Calculated properties

Task: estimate the ωB97X-D3(BJ) result for gaseous V(SH)⁻ (quartet, anion of: (sulfanyl)vanadium).
Answer: Hirshfeld partial charge on vanadium -0.55 e, SH group Hirshfeld charge -0.45 e, Hirshfeld spin on V 2.95 and Hirshfeld spin population on the sulfanyl ligand 0.05